| formula | symmetry | method | mean Bader charge (Sr) [e] | mean Bader charge (Ca) [e] | mean Bader charge (Cu) [e] |
|---|---|---|---|---|---|
| SrCaCu10 | Pmmm | r²SCAN | 1.34 | 1.40 | -0.27 |